Computed values

Crystal  Space group  System  Method  Remark  Result
GeS  P63mc  -  optB86b-vdW  -  computed band gap of a free layer 2.55 eV
SrLi4O  P4/nmm, #129  -  r²SCAN  -  bulk modulus 24 GPa
Th2CAs  P63/mmc, #194  (10-10) slab  r2SCAN+rVV10  -  work function 3.41 eV
Pt6IrTi6Ge2As5  P1, #1  interstitial He  r²SCAN  in a cell of 20 atoms  binding energy of one added He atom -0.69 eV; volume that one added He atom takes up 3.0 Å³
MoV2TiO10  P21, #4  -  r2SCAN+U  -  formation energy -2.37 eV per atom
MgLi2SiTe3Se  Pna21, #33  -  r²SCAN  -  magnetic moment 0.00 μB per atom
CoFeGe2  P21, #4  (1 0 -2) slab  r²SCAN  -  surface energy 1.20 J/m²
MoNbN3  Cmcm, #63  (1 1 2) slab  GGA-PBEsol  -  work function 3.78 eV
Cu6CdAl8ThO24  Pm-3  -  r²SCAN  -  volume 9.1 Å³ per atom
Rh2TiSn  I4/mmm  -  GGA-PBEsol  -  formation energy -0.76 eV per atom
cubic perovskite SrNbO3  Pm-3m  (221) surface  r2SCAN+rVV10  -  surface energy 1.63 J/m²
Ga2Mo3O12  R-3  -  HSE06  -  computed least direct gap 5.21 eV